Calculated properties

With PBEsol, we obtain for a Bi substitutional on Nb (Bi$_\text{Nb}$) (site 2 of 2) in Hf$_3$Zr$_2$Nb$_2$N$_7$ [R3m, rhombohedral] (x_Bi = 25%) a DOS within ~0.4 eV of E$_F$ of 0.321 states/eV per atom.

With PBEsol, we obtain for Ge5S2SeTe2 [Cm] a cell length a of 28.78 angstrom, a cell length b of 3.955 angstrom, a unit cell dimension c of 4.135 angstrom, a D$_{calc}$ of 5.394 g/cm^3, a ⟨d$_{NN}$⟩ of 2.588 angstrom and an angle β between the conventional lattice vectors a and c of 95.12 degrees.